Simulation summary

| crystal | symmetry | case | theory | distance from the Ag atom to its nearest neighbour, P (charge +1) [Å] | displacement of the Ag atom from the lattice site (charge +1) [Å] | distance from the Ag atom to its nearest neighbour, P (charge 0) [Å] | displacement of the Ag atom from the lattice site (charge 0) [Å] | distance from the Ag atom to its nearest neighbour, P (charge -2) [Å] | displacement of the Ag atom from the lattice site (charge -2) [Å] |
|---|---|---|---|---|---|---|---|---|---|
| ordered Ga0.75Al0.25P | #215 | silver at the gallium position, chemically ordered alloy | DD-RSH-CAM | 2.49 | 0.01 | 2.43 | 0.10 | 2.45 | 0.00 |